Simulation summary

* H_i in amorphous InGaZnO4 generated with a cooling rate of 270 K/ps, number of atoms: 168, sample index: 1: HSE (remark: a learned potential made the glass; not checked against measurements; the RPA puts such levels lower in energy) depth of the (+1/-1) level below the conduction band edge with each charge state at its most stable site and only the hydride counted at -1 -0.75 eV, +1/-1 transition level depth below the conduction band edge, from the global-minimum site of each charge state -0.58 eV
* ZrB2 (P6/mmm), slip by 1/3[11-20] on (0001), between atomic planes 1.78 Å apart: r²SCAN (remark: not checked against measurements) unstable SFE with out-of-plane relaxation only 3431 mJ/m², u_max/u_slip on the γ-line, with relaxation only perpendicular to the slip plane 0.5, ideal shear strength (atoms relaxed only normal to the slip plane) 38.25 GPa
* bare Ir(111) slab, surface Ir atom (bonded to 9 Ir, and to O of the adsorbate; 0.1 Å above the adsorbate-free surface's top heavy atom; one of 2 alike) beside the adsorbed product of the step MoO2Cl2 → MoO2Cl* + Cl*, coverage 0.98 × 10¹⁴ cm⁻²: PBEsol ΔSCF on r2SCAN+rVV10 geometries (remark: its lab check passed, but had no case like this; the product may have lower forms) Ir 4f7/2 BE (vs. EF, one-point calibration to experiment) 60.68 eV, iridium 4f7/2 core-electron binding energy shift (ΔCEBE) from the same level in the substrate -0.13 eV
* the reaction Pt(acac)* → Pt(CH3C(O)CHC(CH2)O)* + H* on Pt(111), acac: acetylacetonate: r2SCAN+rVV10//rev-vdW-DF2 (remark: this method puts whole depositions too far uphill) surface reaction energy ΔE, each adsorbate in its own cell -0.56 eV
* chlorine-passivated Si(100)-2×1 surface with a single Cl on every dimer atom, O atom (in Cl2MoO2; bonded to Mo, and to Si of the surface) of reacted MoO2Cl2 (turned into Cl3MoO2 (with Cl from the slab, on Si)), coverage 0.85 × 10¹⁴ cm⁻²: HSE06 ΔSCF on r2SCAN+rVV10 geometries (remark: not checked against measurements; other products may be lower; less sure, as electrons probably drifted into a level that the hole pulls down) chemical shift ΔEb of the oxygen 1s binding energy relative to oxygen bonded to molybdenum in MoO2Cl2 vapour -1.73 eV
* a-In–Ga–Zn–O with cation ratio In:Ga:Zn = 1:2:1, O atom (of a hydroxyl; neighbours Ga at 1.87 Å (which has 4 O), In at 2.21 Å (6 O), Zn at 2.30 Å (5 O); H at 0.977 Å; 0.98 Å from the defect) at interstitial H (charge +1; as a hydroxyl; nearest metals Ga at 2.4 Å, Zn at 2.7 Å, In at 2.7 Å, Ga at 2.8 Å and In at 3.0 Å), broadening = 1 eV, energy calibrated to expt. ZnO peak: LAK with a full core hole on r2SCAN geometries (remark: such values missed their lab check; a learned potential made the glass) O K-edge XANES onset energy at σ = 0.25 Mb 534.23 eV, normalized first moment of the O K-edge XAS spectrum over 528–548 eV 539.41 eV, O K-edge XANES peak energy (peak 1 of 2) 536.2 eV, O K-edge XAS peak position (peak 2 of 2) 541.6 eV
* initially clean rutile TiO2(110) with 5.2 O atoms per nm² each replaced by 2 F atoms, reaction O(surface) + 2 HF(g) → 2 F(surface) + H2O(g), A = 1.15 nm² per surface cell: r2SCAN+rVV10 (remark: not checked against measurements; sensitive to the slab's thickness) average ΔE of reaction over the coverage range from zero to the present coverage -1.56 eV, average ΔE of reaction over the coverage range from 3.5 per nm² to the present coverage -1.16 eV
* amorphous Al2O3 with 7.2 OH/nm², SiCl4 adsorbed, slab cell with a surface area of 1.11 nm²: rev-vdW-DF2//r2SCAN+rVV10 (remark: not checked against measurements; includes a surface proton's move; one patch of a glass that a learned potential made; the slab has a lower form) E_ads of the molecule (negative = bound) -0.69 eV
* cluster of 3 Ti atoms on Al(111), lowest total energy among the structures sampled, no cluster-surface reaction: r2SCAN+rVV10 (remark: this method missed its lab check; its magnetic state differs between methods) energy gain per atom on clustering of isolated adatoms (positive if clustering is favourable) 0.84 eV, energy cost of splitting off one atom as an isolated adatom 1.63 eV, energy per atom relative to the bulk metal 1.08 eV, cohesive energy per atom of the adsorbed cluster, including its bonding to the surface, vs. free atoms (positive = bound) 3.79 eV
* a free-standing (111) film of 5 cation layers cut from polar orthorhombic (Pca21) Hf0.5Zr0.5O2, polar axis c, Hf and Zr in alternate planes, with 1 HCl taken up on each face per 45 Å² cell: r2SCAN+rVV10 (remark: not checked against measurements) effective coordination number (ECoN) of cation layer 1 from the positive polar face 5.9, effective coordination number (ECoN) of cation layer 2 from the positive polar face 6.7, effective coordination number (ECoN) of cation layer 3 from the positive polar face 6.6, effective coordination number (ECoN) of cation layer 4 from the positive polar face 6.5, effective coordination number (ECoN) of cation layer 5 from the positive polar face 6.0
* TiN (Fm-3m), I trapped at a vacancy of N, I next to 6 Ti and 12 N: r²SCAN (remark: not checked against measurements; the small cell strains the interstitial, raising its energy; the small cell strains the trapped impurity, raising its energy) Eb of interstitial I to the vacancy (no ZPE, Eb > 0 for attraction) 6.52 eV, ZPE-corrected binding energy of interstitial iodine to the vacancy (positive for attraction) 6.52 eV
* uncoated Cu2O(111) substrate, ordered monolayer of the amine C6H7N (R-NH2 → RNH2*, R = phenyl), surface density 3.23 molecules per nm², 1 in each cell: r2SCAN+rVV10 on rev-vdW-DF2 geometries (remark: this kind of calculation missed its lab check; such changes were mostly too negative; a non-stoichiometric surface may be more stable; includes a rearrangement of the surface) work function shift ΔΦ on coating (vacuum-level step, excluding band bending) -1.93 eV